At the r²SCAN+D3(BJ)-ATM level, a neutral Pd-on-W antisite (Pd(W)) in intermetallic WPd6Zn [#123] (32-atom supercell, referenced to the pure elements) shows an E_form of -0.17 eV.